hexagonal CdS, Sc_Cd, dopant-favourable growth limit, (Δμ_Sc, Δμ_Cd) = (-3.26, 0) eV with respect to the elements | r2SCAN+rVV10 with HSE06 band edges + a hydrogenic model with r2SCAN's band mass (remark: not checked against measurements) | formation energy with Fermi level at valence band top (charge 0): 1.23 eV